At the PET-OMat-S+D3(BJ) (machine-learned potential) level, CuHg2InS4 in Cm shows an E_f of -0.35 eV/atom.

At the HSE12s level, a 2D slab of GeSeTe (+0.5% biaxial strain in its plane) shows a calculated VBM–CBM gap of 0.00 eV.

At the r²SCAN-L level, ZrPdAuIn in F-43m, no. 216 (+1% biaxial strain in the (111) plane) shows a volume of 19.1 A^3/atom.

According to r²SCAN+rVV10, MnPt2Se6 in C2/m, no. 12 (spins alternating (010) planes) has a magnetic moment per atom of 0.00 μB per atom.

At the DFT-PBEsol level, CuPtNiGa in P4/nmm, no. 129 shows an E_f of -0.29 eV/atom.

According to TASK, C2Cl4N3Bi in Cmcm, no. 63 has a DOS within ~0.4 eV of E_F of 0.454 states/eV per atom.

At the rev-vdW-DF2 level, 1T-TiSe2 in P-3m1 (+0.75% uniaxial strain along [1-100]) shows a DOS within ~0.2 eV of E_F of 0.335 states/eV per atom, a mean Fermi velocity ⟨v_F⟩ of 3.683 10⁵ m/s, an E_strained − E_unstrained of 0.290 meV per atom and a uniaxial normal stress (compression negative) of 0.749 GPa.

At the WC level, La2BiTe in Cmme, no. 67 shows a DOS within ~0.4 eV of E_F of 0.524 states/eV per atom.

According to DFT-r2SCAN, ScAl2P6 in P6/mmm, no. 191 has a density ρ of 2.761 g/cc, a nearest-neighbor distance averaged over all atoms of 2.498 angstrom, a lattice parameter a of 7.703 angstrom, a cell length c of 3.333 angstrom and an average P-site bond length (3 nearest neighbors) of 2.395 angstrom.

At the B1WC level, SeO2 in Pmc2_1, no. 26 (at 4 GPa) shows a calculated VBM–CBM gap of 5.23 eV.

At the DFT (LDA) level, In4Al2N3Sb3 in P3m1 (at 1.5 GPa) shows a DOS within ~0.4 eV of E_F of 0.355 states/eV per atom.

According to r²SCAN+rVV10, Mo2SnS6 in P-3m1, no. 164 has a density ρ of 4.751 g/cc, a nearest-neighbor distance averaged over all atoms of 2.465 angstrom, a lattice parameter a of 3.399 angstrom, a cell length c of 17.57 angstrom and an average Mo-site bond length (6 nearest neighbors) of 2.446 angstrom.